Computed values

At the G0W0@ωB97X-D3(BJ)//ωB97X-D3(BJ) level, gaseous Rh(EtCp)2 (name: bis(ethylcyclopentadienyl)rhodium) (remark: not checked against measurements) shows a negative of the energy of occupied level 25 relative to vacuum, counted from the highest, degenerate levels grouped of 20.2 eV, a negative of the energy of occupied level 26 relative to vacuum, counted from the highest, degenerate levels grouped of 22.1 eV, a negative of the energy of occupied level 27 relative to vacuum, counted from the highest, degenerate levels grouped of 24.5 eV and a negative of the energy of occupied level 28 relative to vacuum, counted from the highest, degenerate levels grouped of 26.7 eV.